DFT results

HSE06 gives VInCd2Li4S8 [P2, no. 3] a theoretical bandgap of 2.12 eV.
r2SCAN+rVV10 gives Cu2CoSe3 [P63/mmc] a theoretical bandgap of 0.00 eV.
r2SCAN+rVV10 predicts that Rh2GeS5 [C2, no. 5] has a theoretical bandgap of 0.78 eV.
r2SCAN gives Zr3BN5 [P3, no. 143] a theoretical bandgap of 0.51 eV.
r2SCAN predicts that AlInSe2S [Cc, no. 9] has a theoretical bandgap of 1.63 eV.
r2SCAN+rVV10 predicts that AlAg3P2 [P2, no. 3] has a theoretical bandgap of 0.00 eV.
r2SCAN gives Cu3W [P2_1, no. 4] a theoretical bandgap of 0.00 eV.
HSE06 with spin-orbit coupling predicts that BiMgSrNaSe [P4/nmm, no. 129] has a theoretical bandgap of 0.78 eV.